Calculated properties

Na4AgCl5 (R-3m) | PBEsol+D3 (remark: without LO-TO splitting) | maximum zone-center phonon frequency (no LO-TO splitting): 256 cm⁻¹
RbAgBr2 (R-3m), on the lattice of RbKBr2 | r²SCAN | calculated E_gap: 2.60 eV
Ba2SnSbO6 (Fm-3m) | BLYP | density of electronic states g(E) within roughly 0.2 eV on either side of the Fermi level: 0.085 states/eV per atom
CrNi3Zn2 (P4/mmm) | PET-OMat-S (machine-learned potential) | formation energy: -0.13 eV atom⁻¹
InGaAl2P4 (P-42m) | evGW0@r²SCAN | calculated E_gap: 2.31 eV
ordered Mg0.2Zn0.8S0.8Te0.2 (R3m) | PBEsol | formation energy: -0.81 eV atom⁻¹
Ti6AgGa (P-6m2) | r²SCAN (remark: doubtful: the average over energy may be far from the value at the Fermi level itself, and can even change the other way) | density of electronic states g(E) within roughly 0.2 eV on either side of the Fermi level: 1.434 states/eV per atom
K2NaIBr2 (Immm) | HSE06 | theoretical density: 2.979 g/cc | average nearest-neighbor distance: 3.234 Å | unit-cell parameter a: 4.666 Å | b: 6.583 Å | c: 14.08 Å | average distance from I to its 6 nearest neighbors: 3.398 Å
Rb2YScSe4 (P2/m) | PBEsol (remark: doubtful) | conduction-band effective mass: 0.59 mₑ
Pd2GaAl2 (C2/m) | optPBE-vdW | density of electronic states g(E) within roughly 0.4 eV on either side of the Fermi level: 0.261 states/eV per atom
Cu3Co4Ge2 (P-3m1) | MACE-MPA-0 (machine-learned potential) | mean atomic volume: 11.7 Å³ per atom
CsMgSbBr6 (P312), pressure: 1.5 GPa | r²SCAN+D3(BJ) (remark: without LO-TO splitting) | maximum zone-center phonon frequency (no LO-TO splitting): 261 cm⁻¹